Computed values

MgZnSn2O6 in R3
functional: GGA-PBEsol
elastic Debye temperature: 478.4 K

Li2TaNbO6 in R3
functional: GGA-PBE
elastic Debye temperature: 506.2 K

HfZrSiGeO8 in I-4m2
functional: MACE-MPA-0 (machine-learned potential)
elastic Debye temperature: 560.5 K

Mg3ZnSe4 in R-3m
functional: GGA-PBEsol
elastic Debye temperature: 358.8 K

Ge4Te3S in R3m
functional: GGA-PBEsol
elastic Debye temperature: 250.7 K

PtRu3Ni2Si3 in Amm2
functional: MACE-MPA-0 (machine-learned potential)
elastic Debye temperature: 406.9 K

YScN2 in P4/mmm
functional: GGA-PBE
elastic Debye temperature: 708.0 K

Ta2Mo8Ge3Si3 in C2
functional: PET-OMat-S (machine-learned potential)
elastic Debye temperature: 431.3 K

CsPbICl2 in P4/mmm
functional: PET-OMAD-S (machine-learned potential)
elastic Debye temperature: 118.6 K

Y2ScAlO6 in R-3
functional: GGA-PBEsol
elastic Debye temperature: 583.8 K

CuAu-ordered Ga2AsP in P-4m2
functional: GGA-PBEsol
elastic Debye temperature: 377.9 K

Cd2HgSe2S in P3m1
functional: Stillinger-Weber (force field)
elastic Debye temperature: 236.3 K

Ag5Cl3Br2 in Immm
functional: PET-OMAD-S (machine-learned potential)
elastic Debye temperature: 144.4 K

TaRu2Al in P4/mmm
functional: GGA-PBE
elastic Debye temperature: 437.1 K

Mg3ZnSi4N8 in R-3m
functional: SevenNet-l3i5 (machine-learned potential)
elastic Debye temperature: 848.0 K

ScGaP2O8 in P-4
functional: GGA-PBEsol
elastic Debye temperature: 285.8 K